Simulation summary

1. BeSiAsP (Cc), (110) facet, top layer half a plane of As, then Be: r²SCAN average surface energy 1.22 J/m², unoccupied surface-state depth (E_c − E_ss) 0.76 eV, mean tensile surface stress τ (in-plane average) 3.0 N/m
2. barium titanium nitride (Ba₄TiN₄) (P-1), O_{N} center, on the 2i (0.46, 0.18, 0.13) site: r2SCAN with HSE06 band edges trap level E_t − E_v (+/0) 1.25 eV, trap depth E_c − E_t (+/0) 0.42 eV
3. barium hafnium titanium oxide (Ba₄Hf₃TiO₁₂) (Amm2), (100) facet, top layer HfO₂, then BaO, HfO₂, BaO and HfO₂, from the bulk band edges: r²SCAN ionization potential (IP) 5.87 eV
4. B19 TiPd (Pmma), neutral V_{Pd} center, Pd-rich: r²SCAN formation energy E_f 2.60 eV
5. barium titanium oxide (BaTi₅O₁₁) (P2₁/c), Baᵢ center: HSE06 trap level E_t − E_v (2+/+) 3.69 eV, trap depth E_c − E_t (2+/+) 0.68 eV
6. titanium oxide (Ti₆O) (P-31c), (0001) facet, top layer half a plane of O, then 3 Ti: r²SCAN surface energy γ 2.13 J/m²
7. gold scandium oxide (Au₃ScO₆) (P-1), hole self-trapping: r²SCAN (remark: no self-trapped carrier was found) trapping energy 0.00 eV
8. WCo3 (Pmmn), (010) surface, ending in half a plane of Co over WCo: r²SCAN mean of the two principal surface stresses (tension positive) 1.9 N/m
9. lithium strontium nickel nitride (Li₃Sr₃Ni₄N₄) (Immm), (103) facet, top layer half a plane of Li, then LiSr: r²SCAN work function Φ 2.03 eV
10. hexagonal La₂O₃, Hᵢ–Sr_{La}: HSE06 (remark: the host may rearrange around Sr_La–H_i(+1); shallow levels aren't counted) highest stable charge state q_max 1 e
11. m-ZrO₂, V_{Zr}–Hf_{Zr}: r²SCAN (remark: the host may rearrange around Hf_Zr–v_Zr(-1); Hf_Zr–v_Zr can rearrange into a lower defect) trap level E_t − E_v (-/4-) 1.23 eV
12. NiSb2F8 (C2/c), (11-1) surface, ending in half a plane of F over Sb, from the bulk band edges: HSE06 ionization potential (IP) 9.29 eV
13. intermetallic PuPt₂ (Fd-3m), (111) facet, top layer half a plane of Pt, then Pu: r²SCAN outward relaxation of surface Pt atoms relative to the slab center -0.05 angstrom
14. SrB₁₂H₁₂ (P31c), (10-10) facet, top layer H, then half a plane of H, BH and BH: r²SCAN calculated surface bandgap E_g 5.50 eV
15. CaInF5 (C2/c), F vacancy, site 8f at 0.24 0.03 0.63, in the growth that favours it most: r2SCAN with HSE06 band edges (remark: further charges may be stable) E_form (E_F at midgap) -0.32 eV
16. strontium copper zinc oxide (Sr₉Cu₂Zn₄O₁₄) (C2/m), F_{O} center, 4i site at (0.08, 0, 0.59), under the growth conditions most favorable for the defect: r2SCAN with HSE06 band edges formation energy (charge +1, Fermi level at VBM) -0.82 eV, formation energy (charge -1, Fermi level at VBM) 5.48 eV
17. sodium magnesium arsenide (NaMgAs) (P4/nmm), neutral V_{Mg} center, Mg-rich: r²SCAN formation energy E_f 3.41 eV
18. indium gallium nitride (InGaN₂) (I-42d), (110) facet, top layer N, then InGa, from the bulk band edges: HSE06 CBM depth below vacuum 4.54 eV
19. Sc₂O₂S (P6₃/mmc), Hᵢ center: HSE06 trap level E_t − E_v (+/-) 1.85 eV, trap depth E_c − E_t (+/-) 1.33 eV
20. indium gallium zinc oxide (InGaZnO₄) (P2/m), V_{O}–V_{Ga}, ordered arrangement of the alloy atoms: PBE0 metastable trap level E_t − E_v (+/0) 1.24 eV
21. hafnium zirconium oxide (Hf₇ZrO₁₆) (P1), Zrᵢ center: HSE06 (remark: further charges may be stable) trap level E_t − E_v (4+/3+) 3.73 eV, trap depth E_c − E_t (4+/3+) 2.18 eV, trap level E_t − E_v (3+/2+) 3.83 eV, trap depth E_c − E_t (3+/2+) 2.07 eV, trap level E_t − E_v (2+/+) 3.83 eV, trap depth E_c − E_t (2+/+) 2.07 eV
22. strontium aluminum silicide (SrAlSi) (P-6m2), (10-10) facet, top layer half a plane of Sr, then Al and, on the other side, top layer half a plane of Sr, then Si: r²SCAN average surface energy 1.02 J/m², mean tensile surface stress τ (in-plane average) 0.5 N/m
23. epsilon-In₂S₃, neutral V_{In} center, In-rich: r²SCAN unrelaxed defect formation energy 6.37 eV
24. barium strontium boride (Ba₂SrB₁₈) (P4/mmm), (001) facet, top layer B, then 4 B, B, Ba, B, 4 B, B and Sr: r²SCAN work function Φ 4.20 eV
25. rubidium tin chloride (Rb₂SnCl₆) (Fm-3m), (111) facet, top layer RbCl₃, then Sn, from the bulk band edges: r2SCAN+rVV10 CBM depth below vacuum 4.21 eV
26. Ca₃Si₈P₁₄ (P2₁/c): r²SCAN V/N 20.6 Å3/atom
27. Co6GaAl5 (Cmmm), (021) surface, ending in half a plane of Ga over Co: r²SCAN work function Φ 4.49 eV
28. lithium cerium bromide (LiCe₂Br₆) (C2/m): r2SCAN+rVV10 formation enthalpy -1.97 eV/atom
29. yttrium indium sulfide (YIn₃S₆) (P2₁/m), N_{S} center, reduced coordinates (0.96, 0.25, 0.1), position 2e: HSE06 trap level E_t − E_v (3+/2+) 0.18 eV, trap depth E_c − E_t (3+/2+) 1.79 eV, trap level E_t − E_v (2+/+) 0.58 eV, trap depth E_c − E_t (2+/+) 1.39 eV, trap level E_t − E_v (+/-) 1.06 eV, trap depth E_c − E_t (+/-) 0.91 eV
30. Zn₂SeS (R3m), F_{S} center, in the growth regime where the defect forms most readily: r2SCAN with HSE06 band edges formation energy (charge +1, Fermi level at VBM) -0.26 eV, formation energy (charge -1, Fermi level at VBM) 3.70 eV
31. K₂AgAs₃Se₆ (P2₁/c), As_{Ag} center: HSE06 (remark: further charges may be stable) trap level E_t − E_v (2+/0) 0.75 eV, trap depth E_c − E_t (2+/0) 1.39 eV
32. diamond-cubic Si, interstitial titanium diffusion, net charge 0, unpaired electrons: 2: r²SCAN E_m (3D) 1.86 eV